DFT results

[SevenNet-l3i5 (machine-learned potential)] Sc5Ag4In (space group P4/mmm) (remark: without LO-TO splitting): highest zone-center phonon = 185 cm⁻¹
[HSE06] MgLiP (space group No. 129): lowest optical phonon at the zone centre (negative if imaginary) = 165.7 cm⁻¹